DFT results

## gas-phase reaction Nb2Cl10 → 2 NbCl5
r²SCAN-D4//PBE0-D3(BJ) results
remark: not checked against measurements
dissociation enthalpy ΔH_diss at 298 K: 43.2 kJ mol⁻¹

## clean GaN(10-10), reaction AsH3(g) → AsH2* + H* (dissociative adsorption; AsH2 goes to the Ga atom and H to the N atom) at two bonded surface atoms (bare Ga and bare N), 1.32 nm² cell
r²SCAN+rVV10 results
R(As-Ga) in the transition-state geometry, new bond: 2.84 Å
R(H-N) in the transition-state geometry, new bond: 1.58 Å
TS bond length of the As–H bond that is cleaved: 1.71 Å
lower bound on the imaginary mode frequency at the first-order saddle point: 881 1/cm

## monoclinic hafnium dioxide (No. 14), (Hᵢ + Ti(Hf)) complex, charge 0, spin 1/2, about C1 symmetry, nucleus: H with 1 O at 0.99 Å and 1 Ti at 2.20 Å, part of the defect, 2.2 Å from the atom with the most spin
r²SCAN on HSE06 geometries results
¹H isotropic hyperfine coupling constant: 5.82 MHz
¹H dipolar hyperfine coupling T (A∥ = a_iso + 2T): 7.35 MHz
∫(ρ↑ − ρ↓) dV over the atom's Voronoi cell: 0.013 electrons

## AlHCl₂* on Al-terminated θ-CuAl₂(001)
rev-vdW-DF2 results
ΔZPE_ads: 0.03 eV
Δφ on adsorption at 1.46 nm² per adsorbate: 0.47 eV
highest harmonic wavenumber of the adsorbate: 1305 1/cm

## CH2CHI adsorbed on Cu(111)
detailed balance with unit sticking on optB88-vdW//rev-vdW-DF2 results
remark: the same calculation in rev-vdW-DF2 missed its lab check on binding energies
log10 of the rate constant for desorption in s⁻¹ at 200 °C: 9.8
log10 of the rate constant for desorption in s⁻¹ at 300 °C: 10.8
log10 of the rate constant for desorption in s⁻¹ at 400 °C: 11.5

## surface decomposition of Mo(NO)* to Mo* + NO* over Mo(321)
harmonic transition-state theory on r²SCAN+rVV10//rev-vdW-DF2 results
remark: the same calculation in rev-vdW-DF2 missed its lab check on barriers
log10 of the reverse reaction rate per site in s⁻¹ at unit coverages and 300 °C: 9.7

## the gas-phase reaction CH3NHCH2CH2N(CH3)CH3 → CH3N(CH3)CHCH2 + CH3NH2
CCSD(T)//PBE0-D3(BJ) results
remark: not checked against measurements
ΔH_298K of reaction: 42.6 kJ mol⁻¹

## aluminum nitride, W(Al), charge +3, no free-carrier scattering, averaged over directions
HSE06 (partly with r²SCAN force constants) + T-matrix and Boltzmann transport results
remark: the same calculation in r2SCAN missed its lab check on dopants that give free carriers; the defect's scattering is probably a little low; rough, as it's largely extrapolated to long waves
lattice thermal conductivity at room temperature for a defect concentration of 1 × 10²¹ cm⁻³: 22.8 W/mK

## Cu native-oxide surrogate, Cu₂O(100) with 5.6 bridging OH per square nanometer, reaction [C6H6N]* + HfCl4 → Cl* + [C6H6N]HfCl3 at a full inhibitor layer of aniline (bound by aniline + OH* → C6H6N* + H2O; 4.2 per nm²), less one molecule per cell,, 1.43 nm² cell
r²SCAN+rVV10 results
remark: not checked against measurements; a surface atom is drawn up, over an unknown barrier
ΔE, separated reactants → separated products: 0.40 eV

## elementary step Co(CO)(NO)* → Co(CO)* + NO* on CoAl(110) with mixed Al/Co termination
RPBE//rev-vdW-DF2 results
remark: this method puts whole depositions too far uphill
surface reaction energy ΔE, each adsorbate in its own cell: 0.25 eV

## bare monoclinic ZrO2(-111), surface Zr atom (bonded to 6 O, and to O of the adsorbate; 1.3 Å below the adsorbate-free surface's top heavy atom) beside intact adsorbed EtOH, coverage 0.75 per nm²
r²SCAN ΔSCF on r²SCAN+rVV10 geometries results
remark: its lab check passed, but had no case like this; its calibration, in a metal, may not carry over; less sure for a transition metal in a compound
Zr 3d5/2 XPS binding energy referred to the vacuum level of the surface before adsorption and calibrated to a single measured peak: 186.78 eV

## pair of neutral P and Cd atoms in vacuum, lowest electronic state found, spin-unrestricted
scalar-relativistic r²SCAN results
N↑ − N↓ at 2 Å separation: 1
N↑ − N↓ at 2.2 Å separation: 3
N↑ − N↓ at 2.4 Å separation: 3
N↑ − N↓ at 2.6 Å separation: 3

## the intermediate in the aqueous cleavage of the Ti-O bond of Ti(OH)3-OTi(OH)3 (a cluster model of TiO2) by H2SO4, 3 further explicit waters, etchant at 1 mol/L, its parts already together, a path on which the metal first binds the new group; at this point: with the bond whole and a new group other than water on the metal
B3LYP-D4/C-PCM results
length of the Ti–O bond to the leaving group: 2.040 Å

## sinoite (disilicon dinitride oxide), Niᵢ
DD-RSH-CAM results
remark: a lower state may be missing; this method missed its lab check
maximum stable charge state: 2 e

## gas-phase fragmentation [W(PF₃)]⁺ → W⁺ + PF₃
ωB97M-V//ωB97X-D3(BJ) results
remark: not checked against measurements; includes a large, rough spin-orbit shift
D(0 K): 1.66 eV

## Si(100)-(2×1)-H phase with all dimers doubly occupied as H–Si–Si–H, band of the rock of CH3 bonded to N (the highest in wavenumber of 3 such; 2 modes per cell) at the reacting site after the step Si-H* + HfCp(NMe2)3 → Si-Hf(C5H5)(NMe2)2* + HNMe2, 1.2 nm² cell
r²SCAN+rVV10 results
remark: not checked against measurements; this method's intensities are noisy on Si and Ge, and weak ones by twofold or more; the product may have lower forms
IR intensity per cell with the field normal to the surface: 5.2 km/mol